(010) CdZn₂SSe₂ surface (space group Cm), 4.1 Å slab
functional: PET-OMAD-S (machine-learned potential)
γ_surf: 0.32 J/m2